Simulation summary

compound, symmetry, system, theory, remark, result, experiment
CoB₂SnO₆, "R3̄, rhombohedral", -, r2SCAN+rVV10, -, highest spin magnetic moment among all atomic sites 2.677 μB, -
SnCdS₂(112̄0), "P6₃mc, hexagonal", 6.0 Å thick film, GGA-PBEsol, -, conduction band minimum below the vacuum level 3.51 eV, -
InNiCu₂, "Cmcm, orthorhombic", -, GGA-PBEsol, -, average volume per atom 13.2 Å^3/atom, -
WC-type zirconium monotelluride, -, "Na atom occupying a Zr lattice site (NaZr), 1 out of 18", r2SCAN+SOC, -, mean density of states in a window of roughly ±0.4 eV centred on E_F 0.389 states/eV per atom, -
Ga₂PtMgSr, "C2, monoclinic", "Ba atom occupying a Sr lattice site (BaSr), 1 out of 5", r²SCAN, -, cell parameter a 6.258 Å; unit cell dimension b 11.04 Å; c-axis length 4.406 Å; average bond length at the dopant site (16 nearest neighbors) 3.470 Å; volumetric strain based on volume per atom 1.270 %, -
Ni₂Ge₃O₈(100), "C2/m, monoclinic", 4.7 Å thick film, HSE, -, highest spin magnetic moment among all atomic sites 1.652 μB, -
ScNiAl, P31m, "neutral Ni vacancy (9-fold site), 27-atom cell, from the pure elements", rev-vdW-DF2, doubtful: it includes the strain energy of another functional's geometry, formation energy 1.71 eV, -
ZrSn3S7Se, Pm, "sheet, 1 layer", HSE06+D3, -, calculated E_g^dir 1.709 eV; m_h* (harmonic average over directions) 0.321 m₀, -
In₂Ag₂SiS₆, "Cc, monoclinic", -, HSE, -, calculated maximum gap around the Fermi energy 2.161 eV; calculated HOMO-LUMO energy gap ΔE_HL 2.161 eV, band gap 2.41 eV (monoclinic)
NbPd6Au2, Immm, -, PET-OMAD-S (machine-learned potential), -, S-wave velocity of the polycrystalline material 2.262 km/s; Debye temperature from elastic constants 304.9 K, -
PdLiH(110), "P4/mmm, tetragonal", 15.6 Å thick film, GGA-PBEsol, -, mean density of states in a window of roughly ±0.2 eV centred on E_F 0.155 states/eV per atom, -
CoFeZr₄, "I422, tetragonal", "neutral antisite Co on the Fe sublattice (CoFe), 24-atom cell, chemical potentials of the pure elements", r²SCAN, -, formation energy -0.61 eV, -
Th2S2SeH2, -, "Te substituting for Se in a sheet, 1 in 4", HSE, -, calculated maximum gap around the Fermi energy 3.717 eV; calculated HOMO-LUMO energy gap ΔE_HL 3.717 eV, -
Ga₄NP₂Sb(112̄0), "P3m1, trigonal", 9.5 Å thick film, r2SCAN+D3(BJ)-ATM, -, γ_surf 0.17 J m⁻², -
Ca2AsI, R-3m, "(11-20) surface, 10.8 Å film", GGA-PBEsol, -, conduction band minimum below the vacuum level 2.63 eV, -
HfGeSi₂O₈, "Immm, orthorhombic", "neutral vacant Si site (VSi), supercell of 48 atoms", GGA-PBEsol, "doubtful: the moment doesn't fit the electron count, so bands are partly filled on this k-mesh", calculated maximum gap around the Fermi energy 2.572 eV; calculated HOMO-LUMO energy gap ΔE_HL 0.000 eV, -
AlGa₃N₃P, "R3m, rhombohedral", -, r2SCAN+SOC, -, E_form -0.57 eV per atom, -
SnSc₅Te₅, "C2/m, monoclinic", -, BEEF-vdW, -, mean density of states in a window of roughly ±0.4 eV centred on E_F 0.340 states/eV per atom, -
RhYPO, "P4/nmm, tetragonal", -, LDA, doubtful: it includes the strain energy of another functional's geometry, E_form -2.25 eV per atom, -
InCu₂BaS₄, "I4̄2m, tetragonal", "Ga atom occupying an In lattice site (GaIn), 1 out of 4", HSE, -, mean density of states in a window of roughly ±0.4 eV centred on E_F 0.286 states/eV per atom, -
LiNbO2, P63/mmc, "Co substituting for Nb, 1 in 8", LDA+U, -, net spin magnetic moment per cell 3.994 μB; highest spin magnetic moment among all atomic sites 2.424 μB, -
Bi₂AsTe, "R3̄m, rhombohedral", -, PET-OMat-S (machine-learned potential), -, stiffness matrix element C44 27.40 GPa; Poisson's ratio (Hill) 0.394; polycrystalline P-wave velocity 2.891 km/s; S-wave velocity of the polycrystalline material 1.210 km/s; Debye temperature from elastic constants 130.6 K, -
PdSrP, "P6̄m2, hexagonal", -, GGA-PBEsol, -, calculated bandgap 0.00 eV, -
fcc cobalt, -, -, r²SCAN, -, cell parameter a 10.54 Å, "a = 3.548 Å (β, fcc, in vacuo)"